| Compound | Symmetry | Case | Functional | Volume [Å³ per atom] |
|---|---|---|---|---|
| ordered Sc<sub>0.875</sub>In<sub>0.125</sub>N | P2/m, #10 | uniaxially strained by -1.2% along [001] | PET-OMAD-S (machine-learned potential) | 11.2 |